Computed values

formula	case	theory	remark	net areal density of Ni atoms added per cycle at 200 °C [atoms/nm²]	net areal density of Si atoms added per cycle at 200 °C [atoms/nm²]
thermal ALD of NiSi2 on Si-terminated NiSi2(111) from NiCl2, then SiCl4, then H2	doses: 10 Pa for 2 s then 100 Pa for 10 s then 100 Pa for 10 s, with 5 s purges	a mean-field microkinetic model on RPBE//rev-vdW-DF2 (worse than guessing on published processes)	this model missed its lab check; growth from the precursor alone may be false; some by-products' volatility is assumed; saturation is unsure, as dense layers rebuild the surface; no growth of NiSi2; that may be false, as this functional puts deposition too far uphill; not yet steady	0.00	0.00